{"compound": "Heusler ScCu₂In", "method": "GGA-PBEsol", "density of states within about 0.2 eV of the Fermi level [states/eV per atom]": 0.355, "mean Fermi velocity [10⁵ m/s]": 6.137}